DFT results

Al3InGa2Sb6 (P1, No. 1) by DFT-PBE → volume 31.1 Å³ per atom
MoSSe (P63mc), sheet, 1 layer by r2SCAN+rVV10 (remark: doubtful) → electron affinity 3.70 eV
ordered Ge0.25Si0.75 (C2/m, No. 12) by DFT-r2SCAN → bulk modulus 91 GPa
CaMg3Se4 (Pm-3m, No. 221) by DFT-PBEsol → mean electron effective mass 0.28 electron masses